Calculated properties

formula & symmetry & case & functional & remark & formation energy [eV] \\
\hline
CdZn$_5$S$_3$Se$_3$ & #146 & neutral vacancy on the S sublattice (site 1 of 3), vs. pure elements, 24 atoms/cell & DFT-r2SCAN & - & 4.02 \\
CdHg$_3$S$_2$Te$_2$ & #38 & neutral S on the Te site (next to 4 Hg), vs. pure elements, 32 atoms/cell & DFT-HSE06 & doubtful: it includes the strain energy of another functional's geometry & 0.12 \\
K2AgVS4 & C2/c & neutral K-on-Ag antisite, 32-atom cell, from the pure elements & PET-OMAD-S (machine-learned potential) & - & -0.84 \\
InGaAl2N4 & C2/m & neutral Ga-on-In antisite, 32-atom cell, from the pure elements & DFT-HSE06 & doubtful: it includes the strain energy of another functional's geometry & -1.11 \\
TaPt$_2$S$_3$Se$_3$ & #156 & neutral S on the Se site (site 2 of 3), vs. pure elements, 36 atoms/cell & DFT-r2SCAN & doubtful: it includes the strain energy of another functional's geometry & -0.38 \\
Sc$_4$Pt$_2$AgCu & #166 & neutral Ag on the Cu site, vs. pure elements, 32 atoms/cell & DFT-PBEsol & - & 0.04 \\
ZrTa$_2$ & #227 & neutral Zr on the Ta site, 24-atom simulation cell, Zr-rich chemical potentials & PET-OMat-S (machine-learned potential) & - & 0.61 \\
Mg$_3$Au$_{12}$In & #123 & neutral Au self-interstitial, vs. pure elements, 32 atoms/cell & DFT-PBEsol & - & 2.81 \\
NbTi$_3$O$_8$ & #25 & neutral vacancy on the Ti sublattice (site 3 of 3), vs. pure elements, 24 atoms/cell & vdW-DF3-opt2 & doubtful: it includes the strain energy of another functional's geometry & 10.22 \\
GaAl3N3P & Amm2 & neutral N-on-P antisite, 64-atom cell, from the pure elements & DFT-PBEsol & - & -2.96 \\
Ta$_2$NbIn$_2$S$_6$ & #5 & neutral S self-interstitial, vs. pure elements, 33 atoms/cell & DFT (LDA) & doubtful: it includes the strain energy of another functional's geometry & 0.21 \\
Ga$_2$AlN$_2$As & #6 & neutral As self-interstitial, vs. pure elements, 24 atoms/cell & DFT-PBEsol & - & 4.30 \\
Zr2PbO2 & I4/mmm & neutral B interstitial, 25-atom cell, from the pure elements & DFT-PBEsol & - & 0.99 \\
RhCu$_7$ & #225 & neutral interstitial C, 32-atom simulation cell, Rh-rich chemical potentials & DFT-r2SCAN & - & 1.64 \\
Y$_4$PtGa$_3$ & #8 & neutral Pt on the Y site (next to 5 Ga and 2 Pt), vs. pure elements, 32 atoms/cell & DFT-r2SCAN & - & 0.89 \\
TiNi$_2$Cu & #123 & neutral Ni on the Cu site, vs. pure elements, 32 atoms/cell & DFT-HSE06 & doubtful: it includes the strain energy of another functional's geometry & -0.08 \\
InAl$_3$P$_2$As$_2$ & #6 & neutral vacancy on the Al sublattice (site 2 of 3), vs. pure elements, 32 atoms/cell & WC & doubtful: it includes the strain energy of another functional's geometry & 3.28 \\
RbKMg2Bi2 & P4mm & neutral K-on-Rb antisite, 24-atom cell, from the pure elements & DFT-HSE06 & doubtful: it includes the strain energy of another functional's geometry & -0.04 \\
NbCo2Sn & Pmma & neutral Nb vacancy (14-fold site), 32-atom cell, from the pure elements & MACE-MPA-0 (machine-learned potential) & - & 0.89 \\
Y$_2$Pt$_3$CuGe$_4$ & #115 & neutral Cu on the Y site, vs. pure elements, 30 atoms/cell & PET-OMAD-S (machine-learned potential) & - & 4.26 \\
barium bismuth oxyborate (BaBiBO$_4$) & #12 & neutral vacancy on the Bi sublattice, vs. pure elements, 42 atoms/cell & DFT-PBEsol & - & 5.03 \\
CaPdCd & #62 & neutral vacancy on the Ca sublattice, vs. pure elements, 24 atoms/cell & DFT-r2SCAN & - & 2.68 \\
Pt2Cu3Zn3 & Pmmm & neutral Cu-on-Pt antisite, 32-atom cell, from the pure elements & DFT-r2SCAN & - & 1.32 \\
ScRh3B & Pm-3m & neutral B vacancy, 35-atom cell, from the pure elements & DFT-PBEsol & - & 0.97 \\
arsenic monosulfide (AsS) & #12 & neutral vacancy on the S sublattice, 36-atom simulation cell, As-rich chemical potentials & r2SCAN+D3(BJ) & doubtful: it relaxed to a cell whose proportions differ from the given one's by over 8% & 1.42 \\
Ag$_{12}$InAl$_3$ & #123 & neutral Al self-interstitial, vs. pure elements, 32 atoms/cell & DFT-HSE06 & doubtful: it includes the strain energy of another functional's geometry & 2.75 \\
HfSnPtSe$_6$ & - & neutral Se on the Pt site in a sheet, vs. pure elements, 36 atoms/cell & DFT-r2SCAN & - & 1.91 \\
Y$_3$O & #182 & neutral interstitial C, 24-atom simulation cell, Y-rich chemical potentials & DFT-r2SCAN & - & -0.72 \\
SnGe$_7$ & #44 & neutral vacancy on the Sn sublattice, 32-atom simulation cell, Ge-rich chemical potentials & PET-MAD-S 1.6 (machine-learned potential) & - & 2.71 \\
ScIn & #123 & neutral Sc on the In site, 32-atom simulation cell, Sc-rich chemical potentials & DFT-r2SCAN & - & -0.08 \\
Y4AlCl5 & P-1 & neutral vacant Cl site (site 3 of 3), 30-atom supercell, referenced to the pure elements & DFT-r2SCAN & - & 4.66 \\
TaNb$_{12}$Sb$_3$ & #47 & neutral Sb on the Nb site (site 2 of 5), vs. pure elements, 32 atoms/cell & r2SCAN+SOC & doubtful: it includes the strain energy of another functional's geometry & 1.99 \\